Calculated properties

Calculations on ScCu₂GaO₄ (P-3m1) (biaxially strained by +1.5% in the (0001) plane) with MACE-MPA-0 (machine-learned potential) yield a strain energy of 3.781 meV atom⁻¹ and an avg. in-plane stress (+ = tension) of 3.236 GPa.
With PBEsol, we obtain for BaSrTa₂O₆ (Amm2) (+2.4% uniaxial strain parallel to [100]) a σ_uniaxial (tensile > 0) of 6.154 GPa.
Calculations on an ultrathin sheet of MoWTe₄ (ε_biax = -0.75% in plane) with Stillinger-Weber (force field) (remark: without LO-TO splitting) yield a highest-frequency Γ mode without LO–TO splitting of 315 1/cm.
In the lab, Al0.5In0.5N (alloy, wurtzite, P63mc) shows an optical gap of 2.56 eV (film, sputtered on sapphire, degenerate n-type 10^20-10^21 cm-3, Burstein-Moss shifted). Calculations on InAlN₂ (P3m1) with PBE yield a computed smallest valence-to-conduction band gap at the same k-point of 0.999 eV.
Calculations on Sn₄SSe₃ (P4/mmm) with PET-MAD-S 1.6 (machine-learned potential) yield a volume per atom of 26.8 A^3/atom.
With PBEsol, we obtain for Cs₂AgTiF₆ (Fm-3m) (with the lattice vectors of Rb₂AgTiF₆) a net spin moment of 0.10 Bohr magnetons per atom.
With SevenNet-l3i5 (machine-learned potential), we obtain for CdAlTlTe₄ (I-4) an E_form of -0.35 eV atom⁻¹.
Calculations on Ga₂ScInN₄ (R3m) with PBEsol yield a volume per atom of 10.7 A^3/atom.
Calculations on VSnS₂Se₂ (P3m1) (biaxially strained by +1% in the (0001) plane) with PBE+D3(BJ) yield a mean density of states in a window of roughly ±0.2 eV centred on EF of 0.428 states/eV per atom, a spin polarisation near the Fermi level of 78.20 %, a max. atomic spin moment ms of 1.218 Bohr magnetons, a strain energy of 1.835 meV atom⁻¹ and an avg. in-plane stress (+ = tension) of 1.261 GPa.
Calculations on hexagonal close-packed Ir with r2SCAN (remark: without LO-TO splitting) yield a highest-frequency Γ mode without LO–TO splitting of 193 1/cm.
Calculations on SnSiO4 (F-43m) with LDA (remark: doubtful) yield a reciprocal of the direction-averaged inverse hole effective mass of 2.439 mₑ.
With EAM (force field), we obtain for Co₃Pd₃Ni₂ (Pmm2) a bulk elastic modulus of 168 GPa.
With r2SCAN+D3(BJ)+SOC, we obtain for ZrTa₂N₃ (I4/mmm) a mean density of states in a window of roughly ±0.2 eV centred on EF of 0.358 states/eV per atom.
With PET-MAD-S 1.6 (machine-learned potential), we obtain for InGa₃N₂Sb₂ (R3m) an E_form of 0.11 eV atom⁻¹.
Calculations on Ti₂TaCo₆Pt₃ (Pmm2) with LDA yield an E_form of -0.53 eV atom⁻¹.
With LDA, we obtain for KYZr₂O₆ (Amm2) a reciprocal of the direction-averaged inverse hole effective mass of 1.642 mₑ.